Simulation summary

1. B in an interstitial site at the Σ5 (210)[001] symmetric tilt grain boundary of fcc Cu, 1 B/(0.14 nm² GB), tension ⊥ GB, T = 0 K, fixed lateral cell, 30-site bicrystal, min. width 3.6 Å, GB–GB distance 12 Å, ε vs. clean bicrystal length, tension > 0: r²SCAN (remark: not fully relaxed) axial stress at an applied strain of 27% 14.8 GPa